DFT results

* GaPO<sub>4</sub>(100) surface (I-4, tetragonal), d<sub>slab</sub> = 4.9 Å: PBEsol ⟨d<sub>NN</sub>⟩ 1.582 Å, separation of the film's two opposite outermost atomic planes 4.325 Å, shortest interatomic distance d<sub>min</sub> 1.464 Å